{"compound": "a-InGaZnO4 at a low density of 4.75 g/cm³", "system": "O atom (bonded to 3 In; 3.18 Å from the defect) at interstitial H (charge +1; as a hydroxyl; nearest metals In at 2.8 Å, In at 2.8 Å, Ga at 2.8 Å, In at 2.9 Å and Ga at 2.9 Å)", "method": "LAK on r²SCAN geometries", "remark": "such values missed their lab check; a learned potential made the glass", "quadrupole coupling C_Q of ¹⁷O [MHz]": 4.96}